Computed values

Compound & Symmetry & Case & Theory & Remark & Result \\
\hline
orthorhombic Si₅C₃ & Amm2, No. 38 & under an applied pressure of 8 GPa & PBEsol+D3(BJ) & - & electronic DOS in a window of about ±0.2 eV centered on the Fermi energy 0.276 states/eV per atom \\
tetragonal CuPdPtHf & I4̄m2, No. 119 & (001)-plane biaxial strain: +2.4% & HSE06 & - & electronic DOS in a window of about ±0.2 eV centered on the Fermi energy 0.324 states/eV per atom; mean Fermi velocity ⟨vF⟩ 6.491 10⁵ m/s; half-trace of the in-plane stress tensor (compression negative) 4.581 GPa \\
cubic Cu₄YMg & F4̄3m, No. 216 & - & r²SCAN-L & - & electronic DOS in a window of about ±0.2 eV centered on the Fermi energy 0.441 states/eV per atom \\
tetragonal Al₂CuPt₂Ru & P4̄m2, No. 115 & - & HSE06 & - & electronic DOS in a window of about ±0.2 eV centered on the Fermi energy 0.345 states/eV per atom; isotropic shear modulus μ (Hill approximation) 31.34 GPa; Young's modulus E in the Hill approximation 88.30 GPa; C11 187.8 GPa; C12 141.4 GPa; C13 150.5 GPa \\
hexagonal AgZn₃ & P6̄m2, No. 187 & lattice fixed to that of Au₃Ag & HISS & doubtful & electronic DOS in a window of about ±0.2 eV centered on the Fermi energy 0.265 states/eV per atom; mean Fermi velocity ⟨vF⟩ 9.816 10⁵ m/s \\
tetragonal Ni₂RhMgC & P4/mmm, No. 123 & lattice fixed to that of MgCoNi₂C & LDA & - & electronic DOS in a window of about ±0.2 eV centered on the Fermi energy 0.440 states/eV per atom; highest spin moment of any atom 0.000 Bohr magnetons \\
hexagonal Ag₃Cd₂Sr & P6/mmm, No. 191 & - & HSEsol & - & electronic DOS in a window of about ±0.2 eV centered on the Fermi energy 0.287 states/eV per atom \\
orthorhombic W₃VN₄ & Amm2, No. 38 & - & LDA & - & electronic DOS in a window of about ±0.2 eV centered on the Fermi energy 0.495 states/eV per atom \\
hexagonal AgY & P6₃/mmc, No. 194 & - & HSE06 & - & electronic DOS in a window of about ±0.2 eV centered on the Fermi energy 0.765 states/eV per atom \\
MgCd3O4 & I4/mmm & - & WC & - & electronic DOS in a window of about ±0.2 eV centered on the Fermi energy 0.098 states/eV per atom \\
rhombohedral Hf₂NSe & R3m, No. 160 & - & TM & - & electronic DOS in a window of about ±0.2 eV centered on the Fermi energy 0.566 states/eV per atom; mean Fermi velocity ⟨vF⟩ 4.783 10⁵ m/s \\
Hf2CrMn3 & R-3m & +1.5% uniaxial strain along [1-100] & TASK & - & electronic DOS in a window of about ±0.2 eV centered on the Fermi energy 0.877 states/eV per atom; spin polarisation in the vicinity of the Fermi level -18.80 %; highest spin moment of any atom 3.444 Bohr magnetons \\
cubic ZnNiAuHf & F4̄3m, No. 216 & - & HSE06 & - & electronic DOS in a window of about ±0.2 eV centered on the Fermi energy 0.484 states/eV per atom; mean Fermi velocity ⟨vF⟩ 6.230 10⁵ m/s \\
trigonal InGeAlTe₃ & P3m1, No. 156 & - & LAK & doubtful: it relaxed to a cell whose proportions differ from the given one's by over 8% & electronic DOS in a window of about ±0.2 eV centered on the Fermi energy 0.108 states/eV per atom \\
tetragonal GaPt₅P & P4/mmm, No. 123 & - & PBEsol & - & electronic DOS in a window of about ±0.2 eV centered on the Fermi energy 0.152 states/eV per atom \\
monoclinic AuGeAs₂ & C2/m, No. 12 & under an applied pressure of 20 GPa & r²SCAN-L & - & electronic DOS in a window of about ±0.2 eV centered on the Fermi energy 0.322 states/eV per atom \\
orthorhombic IrCoV₂La & Cmcm, No. 63 & lattice fixed to that of LaTi₂CoIr & HSE06 & - & electronic DOS in a window of about ±0.2 eV centered on the Fermi energy 0.635 states/eV per atom \\
AlB2-type MgB2 & P6/mmm & -3% uniaxial strain along [11-20] & r2SCAN & - & electronic DOS in a window of about ±0.2 eV centered on the Fermi energy 0.211 states/eV per atom; mean Fermi velocity ⟨vF⟩ 8.852 10⁵ m/s; axial stress under uniaxial loading (tensile positive) -12.73 GPa \\
Sc2SbTe & R3m & - & LDA & - & electronic DOS in a window of about ±0.2 eV centered on the Fermi energy 0.647 states/eV per atom; mean Fermi velocity ⟨vF⟩ 3.077 10⁵ m/s \\
LaRhP & P-6m2 & - & PBEsol & - & electronic DOS in a window of about ±0.2 eV centered on the Fermi energy 0.669 states/eV per atom; mean Fermi velocity ⟨vF⟩ 4.100 10⁵ m/s; isotropic shear modulus μ (Hill approximation) 36.64 GPa; Young's modulus E in the Hill approximation 100.2 GPa; C11 201.6 GPa; C12 139.3 GPa \\
cubic FeCrTa₂ & Fm3̄m, No. 225 & (001)-plane biaxial strain: +2% & LDA & - & electronic DOS in a window of about ±0.2 eV centered on the Fermi energy 0.578 states/eV per atom; mean Fermi velocity ⟨vF⟩ 2.794 10⁵ m/s; energy relative to the unstrained structure 17.91 meV/atom; half-trace of the in-plane stress tensor (compression negative) 10.26 GPa \\
tetragonal Pt₃Cr₂ & I4/mmm, No. 139 & - & PBEsol & - & electronic DOS in a window of about ±0.2 eV centered on the Fermi energy 0.995 states/eV per atom; spin polarisation in the vicinity of the Fermi level 6.18 %; isotropic shear modulus μ (Hill approximation) 143.2 GPa; Young's modulus E in the Hill approximation 367.3 GPa; C11 574.4 GPa; C12 84.87 GPa \\
tetragonal YMg₂Si₂ & P4/mmm, No. 123 & (001)-plane biaxial strain: +0.8% & r2SCAN & - & electronic DOS in a window of about ±0.2 eV centered on the Fermi energy 0.309 states/eV per atom; energy relative to the unstrained structure 1.397 meV/atom; half-trace of the in-plane stress tensor (compression negative) 1.329 GPa \\
trigonal W₃Nb₂TaC₃ & P3m1, No. 156 & - & MGGAC & - & electronic DOS in a window of about ±0.2 eV centered on the Fermi energy 0.338 states/eV per atom \\